Computed values

The Mg-B pair (Mg(Si)–B(Si)) in 4H-SiC (in its lowest form at each charge) was studied in DD-r2SCAN (remark: the spin is unsure; not checked against measurements), where its (1−/0) charge transition level above the VBM equals 0.80 eV, its linear pressure coefficient of ε(0/-1) − E_VBM equals 1 meV/GPa and its d[E_C − ε(0/-1)]/dP equals 2 meV/GPa.
The O-Ge pair (O(i)–Ge(Al)) in alpha-Al2O3 (in its lowest form at each charge) was studied in r2SCAN (remark: the pair may not be bound; not checked against measurements), where its lowest eigenvalue of the elastic dipole tensor in charge state +1, with the Fermi level at the VBM (positive for lattice expansion) equals 11.0 eV, its intermediate principal value of the elastic dipole tensor (positive = expansive) for charge state +1, Fermi level at the VBM equals 15.1 eV and its largest eigenvalue of the defect force-dipole tensor at charge +1, with the Fermi level at the valence band edge (positive when the defect expands the lattice) equals 20.2 eV.
The reaction O-SiH2(NHtBu)* + H2O → O-SiH2(OH)* + tBuNH2 (co-reactant's ligand exchange; following O-H* + SiH2(NHtBu)2 → O-SiH2(NHtBu)* + tBuNH2; the grafted Si is bonded to two O of the surface) on hydroxylated m-HfO2(-111) (2.3 terminal OH nm⁻², 2.3 bridging OH nm⁻²) (1.31 nm² cell) was studied in r2SCAN+rVV10 (remark: this method missed its lab check on barriers; a higher saddle may lie on the way; other bonds change too; the barrier may be largely the molecule's release from another site), where its E_a,rev (from adsorbed products) equals 1.72 eV.
Within r2SCAN on r2SCAN+rVV10 geometries, 2H-phase MoSe2 (P63/mmc) with 2.08% Sb-for-Se substitution (dopant concentration 6.7×10²⁰ cm⁻³) (bulk layered crystal, periodic array of neutral dopants, at the undoped r2SCAN+rVV10 lattice, no spin-orbit coupling) (remark: not checked against measurements) is found to have a conduction valley energy at k = K + 0.25(H − K) relative to the CBM in the undoped host of 0.179 eV, a doping-induced change in the separation from the CB minimum of the conduction valley at 0.25 of the way from K to H of 0.016 eV, an energy separation of the K valence valley below the VBM in the pristine host of 0.323 eV and a Δ(E_VBM − E_K) of the valence valley at K on doping of -0.104 eV.
Sn replacing Hf in HfSiO4 (I4_1/amd) (net spin 1 μB at charge -1 and 0 μB at charge -2) was studied in HISS (remark: one charge is never the lowest (negative U); such values missed their lab check), where its Franck–Condon shift d_FC in charge state -1, from the geometry of charge state -2 equals 1.40 eV, its HR factor, q = -1, starting at the q = -2 geometry equals 28, its effective phonon energy ħΩ in charge state -1, along the -1/-2 configuration coordinate equals 45 meV, its Franck–Condon shift d_FC in charge state -2, from the geometry of charge state -1 equals 1.43 eV, its HR factor, q = -2, starting at the q = -1 geometry equals 30 and its effective phonon energy ħΩ in charge state -2, along the -1/-2 configuration coordinate equals 43 meV.
c-[C(CH2O)CHCHCHCH]* + O* → c-[C(CHO)CHCHCHCH]* + OH* on Pt(111) was studied in RPBE//rev-vdW-DF2, where its reaction barrier referenced to the separately adsorbed reactants equals 1.19 eV.
Within PBEsol, the band of the symmetric Si-Cl stretch of Cl bonded to Si (mixed with the Si-Si stretch of SiH bonded to two Cl and Si; one mode per cell) at the reacting site after the step SiHCl3(g) → SiHCl2* + Cl* (at the two atoms of one dimer (bare Si and bare Si)) on Si(001)-(2×1) slab with the remaining surface sites passivated by chlorine (2.4 nm² cell) (remark: the product may have lower forms) is found to have an average length of the bonds undergoing the stretching vibration of 2.044 Å.
Within r2SCAN, an O atom (bonded to 2 In and 2 Zn at 2.11 to 2.21 Å) in In-Ga-Zn oxide (amorphous, 5:1:3 metal atomic ratio) (defect-free, quenched sample 5) (remark: such values missed their lab check; a learned potential made the glass) is found to have a ¹⁷O quadrupolar coupling constant C_Q of 3.96 MHz and an asymmetry parameter of the nuclear quadrupole interaction of 0.25.
decomposition of adsorbed CF3C(O)CC(CF)O to adsorbed CF3C(O)CCO and adsorbed CF on the Rh(100) surface was studied in RPBE//rev-vdW-DF2, where its forward barrier E_a,fwd, referenced to the adsorbed reactant equals 0.86 eV.
Within a mean-field microkinetic model on r2SCAN+rVV10//rev-vdW-DF2 (worse than guessing on published processes), thermal ALD of CoAl on Al/Co-terminated CoAl(110) from Co(iPr-amd)2, then Al(CH3)3, then H2 (doses: 10 Pa for 2 s then 100 Pa for 10 s then 100 Pa for 10 s, with 5 s purges, iPr-amd: N,N'-diisopropylacetamidinate) (remark: this model missed its lab check; the precursor already loosens a ligand as it lands; the model has no sink for the precursor's carbon, so any that stays limits growth; the precursor may be bound too weakly, as this method favours another spin; the slab's lower magnetic state isn't used; no growth of CoAl, with solid Al4C3 favoured; that may be false, as this functional puts deposition too far uphill; not yet steady) is found to have a net Al GPC at 200 °C of 0.14 atoms/nm².
MgO(111) pre-hydroxylated to 13.1 bridging OH per nm², with 6.6 HCl per nm² subsequently adsorbed (0.92 nm² cell) was studied in r2SCAN+rVV10 (remark: a rebuilt layer, which a real surface needn't reach; from a provisional projection), where its mean H-O ICOHP for added hydrogen bonded to 1 O equals -9.18 eV and its average H–O ICOBI of added H atoms coordinated to 1 O equals 0.73.
Within PBEsol on r2SCAN geometries, Fe dissolved interstitially in a-SiCN:H with 39% H (charge +3, Fermi level at mid-gap, mean over cells' lowest sites) (remark: not checked against measurements; the glass is a bond-switching model; charge or spin leaves the guest in some cells; an electronic state is unsure; the glass settled further in some cells) is found to have an insertion energy relative to bulk Fe of 7.27 eV and a dissolution energy with respect to a free Fe atom of 1.61 eV.